Calculated properties

(100) orthorhombic MgAl$_2$ surface (space group Cmcm), film thickness 8.3 Å | DFT-r2SCAN (remark: doubtful: it includes the strain energy of another functional's geometry) | surface energy σ: 0.95 J m-2
CoFe (space group Pm-3m), (110) surface, 3.9 Å film | DFT-PBEsol (remark: doubtful: the cells may differ in a second way, such as a distortion that only some of them made, so their differences needn't come from the stated change) | surface energy σ: 2.71 J m-2
(110) cubic HfW surface (space group Pm-3m), film thickness 11.6 Å | MACE-MPA-0 (machine-learned potential) | surface energy σ: 2.21 J m-2
(0001) hcp elemental potassium surface (space group P6$_3$/mmc), film thickness 7.8 Å | PBE+D3(BJ) (remark: doubtful: it includes the strain energy of another functional's geometry) | surface energy σ: 0.14 J m-2; vs experiment: K (bcc, Im-3m): mean surface energy 0.149 J/m²
(010) FeB-type titanium monosilicide surface, film thickness 5.4 Å | PET-OMAD-S (machine-learned potential) | surface energy σ: 2.13 J m-2
(001) monoclinic Co$_2$GeSi surface (space group P2$_1$), film thickness 13.5 Å | DFT (LDA) (remark: doubtful: it includes the strain energy of another functional's geometry) | surface energy σ: 2.39 J m-2
MgZnSSe (space group R3m), (11-20) surface, 4.0 Å film | WC (remark: doubtful: it includes the strain energy of another functional's geometry) | surface energy σ: 0.44 J m-2
(010) monoclinic Ga$_2$AlPAs$_2$ surface (space group Cm), film thickness 4.0 Å | DFT-PBEsol | surface energy σ: 0.64 J m-2